the (001) face-centered cubic platinum surface (d$_{slab}$ = 15.7 Å) was studied in PET-OMat-S (machine-learned potential), where its surface energy equals 1.89 J/m2. When Pt (Fm-3m) is measured, the mean surface energy is 2.28 J/m² (at the melting point).
InGa$_3$Sb$_4$ (P$\bar{4}$3m) was studied in DFT-LDA, where its formation energy equals -0.13 eV/atom.